NbIrSn (F-43m) was studied in DFT-PBEsol (remark: doubtful), where its hole mass (harmonic mean over directions) equals 0.381 m_e.